At the PBE level, the neutral Ag vacancy (site 1 of 4) in orthorhombic Ag6SbSn [Pmm2] (32-atom cell, from the pure elements) shows a defect formation energy of 0.23 eV.
According to PET-OMat-S (machine-learned potential), the neutral Ag vacancy (site 1 of 7) in orthorhombic Ag7Au [Pmm2] (32-atom cell, Ag-rich) has a defect formation energy of 0.70 eV.
According to r2SCAN, a neutral O vacancy (site 1 of 3) in CrO3 [Ama2] (32-atom cell, O-rich) (remark: doubtful: it includes the strain energy of another functional's geometry) has a defect formation energy of 1.09 eV.
At the LDA level, a neutral Sn vacancy in Si2GeSn [R3m] (52-atom cell, from the pure elements) (remark: doubtful: it includes the strain energy of another functional's geometry) shows a defect formation energy of 2.74 eV.
At the PET-OMat-S (machine-learned potential) level, the neutral Al vacancy (site 3 of 4) in monoclinic Al4N3P [Pm] (under +1.5% of biaxial strain in the (001) plane (on the ordered crystal's own axes), 32-atom cell, from the pure elements) shows a defect formation energy of 4.79 eV.
According to r²SCAN+rVV10+SOC, a neutral Ge vacancy in TiVGe2Si2 [F222] (36-atom cell, from the pure elements) (remark: doubtful: it includes the strain energy of another functional's geometry) has a defect formation energy of 1.34 eV.
According to PBEsol, the neutral O self-interstitial in anti-ThCr2Si2-type BiLa2O2 (25-atom cell, from the pure elements) has a defect formation energy of -2.62 eV.
According to PET-OMat-S (machine-learned potential), a neutral Ga vacancy in zinc-blende GaSb [F-43m] (32-atom cell, Ga-rich) has a defect formation energy of 1.87 eV.
According to PET-OMat-S (machine-learned potential), the neutral Nb vacancy (12-fold site) in tetragonal Nb5Se4 [I4/m] (27-atom cell, Nb-rich) has a defect formation energy of 1.57 eV.
At the PET-OMat-S (machine-learned potential) level, a neutral W-on-Te antisite defect (site 3 of 4) in hexagonal Mo3Te8W [P-6m2] (36-atom cell, from the pure elements) (remark: doubtful: it includes the strain energy of another functional's geometry) shows a defect formation energy of 4.39 eV.
At the vdW-DF-C09 level, the neutral Sn vacancy (site 3 of 3) in monoclinic MgO6Sn3Zn2 [Pm] (24-atom cell, from the pure elements) (remark: doubtful: it includes the strain energy of another functional's geometry) shows a defect formation energy of 2.04 eV.
According to LDA, the neutral Te vacancy (site 2 of 2) in monoclinic Mo4S3Se3Te2 [Pm] (24-atom cell, from the pure elements) (remark: doubtful: it includes the strain energy of another functional's geometry) has a defect formation energy of 2.53 eV.
At the LDA level, a neutral interstitial N atom in trigonal selenium [P3221] (27-atom cell, from the pure elements) (remark: doubtful: it includes the strain energy of another functional's geometry) shows a defect formation energy of 2.48 eV.
At the PW91 level, the neutral Nb vacancy in a sheet of niobium disulphide (36-atom cell, S-rich) shows a defect formation energy of 2.61 eV.
At the LDA level, the neutral Se vacancy (site 1 of 3) in nevskite (bismuth monoselenide) [P-3m1] (36-atom cell, Bi-rich) (remark: doubtful: it includes the strain energy of another functional's geometry) shows a defect formation energy of 1.47 eV.
According to LDA, the neutral O vacancy (4-fold site) in ferroelectric orthorhombic hafnia (24-atom cell, Hf-rich) (remark: doubtful: it includes the strain energy of another functional's geometry) has a defect formation energy of 1.06 eV.